AlN (wurtzite), Lu content 8.33% of cation sites, (0001) epitaxial film, biaxial strain of -2%, alloy modelled by one Al₄₄Lu₄N₄₈ SQS, spatially uniform P reversal passing through hexagonal BN-like layers
functional: r²SCAN+rVV10
cell volume per cation at the saddle point: 19.08 Å³
axial ratio c/a at the transition state: 1.488
calculated bandgap energy (at the transition state): 3.4 eV